Calculated properties

formula; space group; method; result
DyRe2; P63/mmc; PBEsol; "intrinsic (phonon-limited) resistivity along the easy transport direction at 300 K 44.20 μΩ-cm; ratio of the resistivity along the least conductive direction to that along the most conductive 1.23; phonon contribution to the electrical resistivity at 77 K (Ziman formula) 9.38 μΩ-cm; phonon-limited TCR at 300 K 0.350 % per K; Drude relaxation time at 300 K 6.1 fs; plasma frequency (PBEsol) 3.98 eV"
Li3Mn4CoNi4Ge4; P-43m; PBEsol; "intrinsic (phonon-limited) resistivity along the easy transport direction at 300 K 22.07 μΩ-cm; mean spin polarisation of the phonon-limited current 93 %; unsigned mean current spin polarisation with phonon scattering alone 93 %; highest spin polarisation of the phonon-limited conductivity along any direction 93 %"